Computed values

compound & system & functional & remark & result \\
\hline
a-Si3N4 with 4.3 NH2/nm² and 4.3 NH/nm² & reaction N-H* + Ru(PhEt)(Et-chd) → N-Ru(Et-chd)(PhEt·H)* (Ru(PhEt)(Et-chd) = (1-ethyl-1,4-cyclohexadiene)(ethylbenzene)ruthenium) at a full inhibitor layer of acetylacetone (enol) (bound by Hacac + NH2* → C5H7O2* + NH3; 3.4 per nm²), 1.16 nm² surface unit cell & rev-vdW-DF2//r²SCAN+rVV10 & not checked against measurements; from a constrained structure, not a true saddle; its edge-sharing tetrahedra may be unusually reactive; one patch of a glass that a learned potential made; the slab has a lower form & ΔETS (vs. separated reactants) 7.42 eV; ETS(inhibited) − ETS(uninhibited), each at its best site 6.37 eV \\
amorphous Al2O3 surface bearing 7.2 OH groups per nm² & reaction O-H* + MoO2Cl2 → O-MoO2Cl* + HCl at a full inhibitor layer of trichloro(propyl)silane (bound by Si(nPr)Cl3 + H* → SiC3H7Cl2* + HCl; 2.7 per nm²), less one molecule per cell,, 1.11 nm² surface unit cell & optB88-vdW//r²SCAN+rVV10 & not checked against measurements; a higher saddle may lie on the way; one patch of a glass that a learned potential made; the slab has a lower form & ΔETS (vs. separated reactants) -0.39 eV; ΔE‡ (from the adsorbed state) 0.73 eV \\